gas-phase reaction Ru(cod)(CO)3 → Ru(CO)3 + cod, cod: 1,5-cyclooctadiene | a collision-limit estimate on ωB97M-V//PBE0-D3(BJ) (remark: not checked against measurements) | log10 of an upper bound on the high-pressure rate constant in s⁻¹ at 200 °C: -6.5 | log10 of an upper bound on the high-pressure rate constant in s⁻¹ at 300 °C: -1.8 | log10 of an upper bound on the high-pressure rate constant in s⁻¹ at 400 °C: 1.5
a-WO3 surface (4.1 OH nm⁻²) representing the native oxide of tungsten, tricarbonyl(trimethylenemethane)ruthenium adsorbed on a full inhibitor layer of acetic acid (bound by AcOH + OH* → C2H3O2* + H2O; 3.4 per nm²), less one molecule per cell,, 1.46 nm² cell, gas at 10 Pa | transition-state theory on rev-vdW-DF2//r²SCAN+rVV10 (remark: not checked against measurements; one patch of a glass that a learned potential made; with estimated vibrations) | log10 θ_mol,eq (fractional, non-reactive) at 250 °C: -8.2
ZrB2 (space group #191), vacancy-mediated migration of nickel, on Zr's site, paired with a vacancy of Zr | r²SCAN (remark: this method missed its lab check; may not be converged with the cell's size; an upper bound; a lower path may be missing) | activation energy for diffusion with a frozen-in vacancy concentration: 4.23 eV
a-HfO2 (6.7 OH/nm²), reaction C3H9OSi* + H2O → C3H10OSi + OH* at a full inhibitor layer of methoxytrimethylsilane (bound by SiMe3(OMe) + H* → SiC3H9* + CH4O; 2.5 per nm²), 1.19 nm² cell, gas at 10 Pa | transition-state theory on ωB97M-V//r²SCAN+rVV10 (remark: r2SCAN+rVV10 missed its lab check on layers' densities and losses; one patch of a glass that a learned potential made) | common logarithm of the net per-site reaction rate in s⁻¹ at 150 °C, competition from other reactions ignored: -1.1 | common logarithm of the net per-site reaction rate in s⁻¹ at 250 °C, competition from other reactions ignored: -0.8 | common logarithm of the net per-site reaction rate in s⁻¹ at 350 °C, competition from other reactions ignored: -0.6 | common logarithm of the net per-site reaction rate in s⁻¹ at 450 °C, competition from other reactions ignored: -0.5
gaseous SnHCl2, name: dichlorohydridotin | ωB97X-D3(BJ) | ω_1 (harmonic, 6 modes in ascending order): 110 cm^-1 | ω_2 (harmonic, 6 modes in ascending order): 378 cm^-1 | ω_3 (harmonic, 6 modes in ascending order): 382 cm^-1 | ω_4 (harmonic, 6 modes in ascending order): 498 cm^-1 | ω_5 (harmonic, 6 modes in ascending order): 520 cm^-1 | ω_6 (harmonic, 6 modes in ascending order): 1837 cm^-1
Hf0.5Zr0.5O2:Ga (Pca2₁, 6.25% cation-site substitution, 1.56% of O sites vacant for charge balance), (111) film at +1% biaxial strain, one quasi-random Hf15Zr15Ga2O63 cell, single domain, axis 1 the long one and 3 along the polarization as counted from fluorite | PBEsol (remark: not checked against measurements) | piezoelectric modulus d33,f of a laterally clamped film along the surface normal: -1.68 pm/V
one H atom captured in an O vacancy in a-InGaZnO_x (In:Ga:Zn = 2:1:2), mean over sites | HSE06 (remark: a learned potential made the glass; not checked against measurements; leaves out levels buried in the valence band, so may be too shallow; some of its traps are shallow in r2SCAN, and may ionise in a larger cell) | filled Kohn-Sham defect level relative to the conduction band minimum, charge -1: -0.78 eV
clean Mo(110) vs. amorphous SiO2 with 4.1 OH/nm², initial uptake of tricarbonyl(cycloheptatriene)molybdenum after the inhibitor butanal (100 Pa; a full layer wherever it stays), precursor at 10 Pa | transition-state theory on rev-vdW-DF2//r²SCAN+rVV10 (no better than guessing on published processes) (remark: this method missed its lab check on sticking probabilities; first steps on ideal surfaces, not a film's selectivity; one patch of a glass that a learned potential made; the limits are for a further step that takes 1 s or no time; the slab has a lower form; this approach missed its lab check on selectivity; uptake on Mo(110) may be too low; uptake on SiO2 may be too low) | lower limit of log10 of the uptake-rate ratio Mo(110)/SiO2 at 150 °C: -45.4 | lower limit of log10 of the uptake-rate ratio Mo(110)/SiO2 at 250 °C: -37.3 | lower limit of log10 of the uptake-rate ratio Mo(110)/SiO2 at 350 °C: -31.8 | upper bound on log10 of the uptake-rate ratio, Mo(110) to SiO2, at 150 °C: -43.6 | upper bound on log10 of the uptake-rate ratio, Mo(110) to SiO2, at 250 °C: -33.4 | upper bound on log10 of the uptake-rate ratio, Mo(110) to SiO2, at 350 °C: -26.5
GaMe adsorbed on α-cristobalite SiO2(101) with 4.9 single silanols per nm², coverage 0.61 per nm², reacted: split into GaOH (with OH from the surface, unbound) and CH3 (on Si), 1 Ga-C bond opened | rev-vdW-DF2//r²SCAN+rVV10 (remark: the same calculation in r2SCAN+rVV10 missed its lab check; other products may be lower) | reactive adsorption energy relative to the gas-phase molecule (negative = exothermic): -1.11 eV
amorphous-like RuO2 layer on Ru(0001) with 3.8 surface OH per nm² (modelling Ru's native oxide), reaction O-H* + Hf(NMe2)4 → O-Hf(NMe2)3* + HNMe2 (Hf(NMe2)4 = tetrakis(dimethylamido)hafnium) at a full inhibitor layer of aniline (bound by aniline + OH* → C6H6N* + H2O; 3.8 per nm²), less one molecule per cell,, 1.57 nm² cell | r²SCAN+rVV10 (remark: its electronic state is in doubt; one patch of a glass that a learned potential made) | H–N distance between the reacting atoms in the transition state: 1.38 Å | Hf–O distance between the reacting atoms in the transition state: 2.10 Å | O–H distance between the reacting atoms in the transition state: 1.17 Å | Hf–N distance between the reacting atoms in the transition state: 2.26 Å
the gas-phase dissociation MoCp2Cl2⁺ → MoCpCl2⁺ + Cp | ωB97M-V//ωB97X-D3(BJ) (remark: not checked against measurements) | 0 K dissociation energy: 3.23 eV
gaseous Ir(CH3O)F5 | PBE0-D3(BJ)//ωB97X-D3(BJ) (remark: the doublet is spin-contaminated, so the true gap may be twice this; strong spin-orbit coupling is left out) | energy of the doublet relative to the quartet: 36.8 kJ/mol
gas-phase dissociative attachment (e + Lu(OH)3 → OH + Lu(OH)2⁻) | B2GP-PLYP-D3(BJ)//ωB97X-D3(BJ) (remark: not checked against measurements) | 0 K thermochemical threshold energy: 4.25 eV
an adlayer of CH2CHCH2 on Co/Si-terminated CoSi2(110), 1.21 nm² cell | RPBE//rev-vdW-DF2 (remark: not checked against measurements) | average formation energy per adsorbate at a coverage of 7.4 nm⁻², relative to gas-phase CH4 and H2: 4.39 eV
bare, distorted (100) surface of cubic TaN, Cl atom (in Cl2HSi; bonded to Si, and to Ta of the surface; one of 2 alike) of reacted SiHCl3 (split into Cl2HSi (on Ta) and Cl (on Ta)), coverage 0.65 per nm² | PBEsol ΔSCF on r²SCAN+rVV10 geometries (remark: not checked against measurements; the thin slab distorts; the surface is metastable, as it has a lower form; the slab is probably too thin, so it may be 0.4 eV off; other products may be lower) | BE(Cl 2p3/2) + Φ(adsorbate-free surface) − BE(Cl 2p3/2, Cl bonded to Si in SiHCl3 gas): -2.89 eV
amorphous InGaZnO4, In atom (with a share of the trapped electrons; neighbours O at 2.17, 2.19, 2.26, 2.37 and 2.55 Å; nearest metal Ga at 2.79 Å; 3.07 Å from the defect) at interstitial H (charge -1; as a hydroxyl; nearest metals Ga at 2.6 Å, Zn at 2.6 Å, Zn at 2.8 Å, In at 2.9 Å and In at 3.1 Å) | r²SCAN (remark: not checked against measurements; a learned potential made the glass; metals trap two of the electrons, and in HSE06 such forms are almost never as stable as charge +1; without the cell's charged background, about 0.2 eV higher per unit of positive charge; with the core hole its sign may differ) | initial-state In 1s core-level shift (CLS) from the mean In binding energy in the defect-free film: 0.37 eV | initial-state ΔBE(In 1s) vs. the same atom without the defect: 0.06 eV
O interstitial in amorphous In-Ga-O (In:Ga = 1:5), at a site where it rests at charge 0 as a peroxide ion, with O bonded to Ga at 1.88 Å, In at 2.13 Å, and O bonded to Ga at 1.86 Å | r²SCAN (remark: a learned potential made the glass; not checked against measurements, and a related check on crystals missed; a single hole may be bound too weakly; one site in one model; includes a lasting rearrangement of the glass) | transition level ε(-/2-) measured down from the CBM: 1.44 eV | transition level ε(-/2-) measured from the VBM: 0.61 eV
the reaction SiHI* → SiI* + H* on Si-terminated Mo3Si(110) | harmonic transition-state theory on rev-vdW-DF2 (remark: this method missed its lab check on barriers) | log10 of the forward rate coefficient in s⁻¹ at 200 °C: 10.1 | log10 of the forward rate coefficient in s⁻¹ at 300 °C: 10.6 | log10 of the forward rate coefficient in s⁻¹ at 400 °C: 11.0
clean (111) facet of Cu, reaction Si2Cl6 → Si(SiCl3)Cl2* + Cl*, 0.88 nm² cell | r²SCAN+rVV10 (remark: this method missed its lab check on barriers; a lower, reacted state exists) | activation energy from the adsorbed state: 0.67 eV
gas-phase reaction ZrCl2(NH2)2 → ZrCl2(NH2) + NH2 | r²SCAN-D4//PBE0-D3(BJ) (remark: not checked against measurements) | enthalpy of bond dissociation at 298 K: 398.1 kJ/mol
CH3CH2CH2* -> CH3CHCH2* + H* on PtSi(011) with Si termination, in the b < a < c setting | rev-vdW-DF2 (remark: this method missed its lab check) | activation energy from the adsorbed reactant: 1.28 eV
aqueous [ZrCl(OH)3(H2O)2] complex, octahedral, singlet | B3LYP-D4/C-PCM with 12 explicit outer waters | mean length of the Zr–Cl bonds: 2.603 Å | ⟨r(Zr–OOH)⟩: 2.010 Å | d_avg(Zr–OH₂): 2.298 Å | number of H-bonds donated to outer-shell waters: 6 | number of H-bonds accepted by the solute from the outer waters: 5
tetragonal (P42/nmc) Hf0.5Zr0.5O2 with Ta on 3.12% of the cation sites and N on 1.56% of the anion sites, stress-free, one quasi-random Zr16Hf15TaO63N cell | LDA (remark: not checked against measurements) | shortest lattice parameter of the pseudocubic cell: 5.017 Å | median of the three pseudocubic lattice parameters: 5.018 Å | largest pseudocubic lattice parameter: 5.107 Å
C14 Laves phase Li2Ca (space group P63/mmc) | r²SCAN | unit-cell parameter a: 6.236 Å | c-axis length: 10.137 Å [experiment: a = 6.248, c = 10.23 Å (C14)]
the gas-phase reaction Hf(OH)(OMe)3 → Hf(OH)(OMe)2 + OMe | a collision-limit estimate on r²SCAN-D4//PBE0-D3(BJ) (remark: not checked against measurements) | log10 of an upper bound on the high-pressure rate constant in s⁻¹ at 200 °C: -32.0 | log10 of an upper bound on the high-pressure rate constant in s⁻¹ at 300 °C: -23.1 | log10 of an upper bound on the high-pressure rate constant in s⁻¹ at 400 °C: -16.8
F-doped amorphous Ga-Zn-O (one F_O, Ga:Zn = 1:5), at an O site originally bonded to Ga at 1.80 Å, Ga at 1.82 Å, Zn at 1.96 Å | HISS (remark: a learned potential made the glass; not checked against measurements; one site in one model; a lower form of another sort isn't counted) | reaction energy for filling the oxygen vacancy with ½F2 (charge state 0 → +1, Fermi level at the CBM, negative if favorable): -3.28 eV | reaction energy for filling the oxygen vacancy with ½F2 (charge state +2 → +1, Fermi level at the CBM, negative if favorable): -5.78 eV
rhombohedral YOF, substitutional boron on the fluorine site | r²SCAN (remark: the spin is unsure) | number of singly occupied orbitals in the -4 charge state: 0.0 | B site-projected magnetic moment inside the PAW augmentation sphere, defect charge +1: 0.32 Bohr magnetons | B site-projected magnetic moment inside the PAW augmentation sphere, defect charge 0: 0.58 Bohr magnetons | B site-projected magnetic moment inside the PAW augmentation sphere, defect charge -2: 0.62 Bohr magnetons | B site-projected magnetic moment inside the PAW augmentation sphere, defect charge -3: 0.30 Bohr magnetons
Al adatom on Al-terminated D513 Cu2Al3(0001), ideal cut | r²SCAN (remark: not checked against measurements; another, rearranged cut of this plane is lower; this ideal face wouldn't be stable in equilibrium) | harmonic transition state theory attempt frequency: 58 THz | imaginary-mode frequency magnitude νi at the TS: 1.4 THz
Si(CH3)(CHCH2)* dissociation into SiCHCH2* and CH3* on the Al-terminated θ-CuAl2(001) surface | harmonic transition-state theory on rev-vdW-DF2 (remark: this method missed its lab check on barriers) | log10 of the forward rate coefficient in s⁻¹ at 200 °C: 0.5 | log10 of the forward rate coefficient in s⁻¹ at 300 °C: 2.6 | log10 of the forward rate coefficient in s⁻¹ at 400 °C: 4.1 | log10 of the backward rate constant in site⁻¹ s⁻¹ at 300 °C and unit coverages: 5.9
amorphous Ta2O5 with 4.7 OH per nm², reaction O-H* + HfCp2Cl2 → O-Hf(C5H5)2Cl* + HCl (HfCp2Cl2 = dichlorobis(cyclopentadienyl)hafnium), 1.27 nm² cell, gas at 10 Pa | transition-state theory on r²SCAN+rVV10 (remark: this method missed its lab check on sticking probabilities; one patch of a glass that a learned potential made; the slab has a lower form; with estimated vibrations) | common logarithm of the net per-site reaction rate in s⁻¹ at 150 °C, competition from other reactions ignored: 3.9 | common logarithm of the net per-site reaction rate in s⁻¹ at 250 °C, competition from other reactions ignored: 4.0 | common logarithm of the net per-site reaction rate in s⁻¹ at 350 °C, competition from other reactions ignored: 3.3 | common logarithm of the net per-site reaction rate in s⁻¹ at 450 °C, competition from other reactions ignored: 2.5
monoclinic ZrO2, substitutional carbon on the oxygen site, charge +1, spin 1/2, on the O site with 3 Zr at a mean 2.09 Å, about C1 symmetry, nucleus: O with 3 Zr at 2.05 to 2.13 Å, 2.72 Å from the atom with the most spin | r²SCAN on HSE06 geometries (remark: this charge is never the stable one) | ¹⁷O NQCC: 0.57 MHz | Voronoi atomic spin population ρ: 0.042 electrons
displacement of one H2O from [Ce(HO2)(H2O)6]²⁺(aq) by HO2⁻(aq) to form [Ce(HO2)2(H2O)5]⁺(aq), ligand, in any protonation state: peroxide | PBE0-D3(BJ)/SMD//B3LYP-D4 with no outer waters (remark: the same calculation in ωB97M-V/SMD missed its lab check; the method's mean absolute error on like measurements is 8.8 log units) | log K for binding at 25 °C: 10.4